Task: estimate the LDA result for Mn2Fe4MgZnN2 in #139.
Answer: density of states within about 0.4 eV of the Fermi level 1.121 states/eV per atom, spin polarisation near the Fermi level -15.94 % and largest spin moment on one atom 2.401 μB

Q: What does vdW-DF2 give for V_Ni^{0} in HfNiAl5 in #123 (cell size N_atoms = 28)?
A: The density of states within about 0.4 eV of the Fermi level is 0.381 states/eV per atom.

Q: What does MS-B86bl give for Se_Te in A15 Nb3Te (dopant: Se, 25%)?
A: The density of states within about 0.4 eV of the Fermi level is 0.545 states/eV per atom.

Q: What does BEEF-vdW give for Ni_Zn^{0} (next to 4 Fe and 8 Zn) in FeNiZn2 in #99 (cell size N_atoms = 32)?
A: The density of states within about 0.4 eV of the Fermi level is 0.591 states/eV per atom, the spin polarisation near the Fermi level is -25.68 %, the net spin moment of the cell is 21.27 μB and the largest spin moment on one atom is 2.402 μB.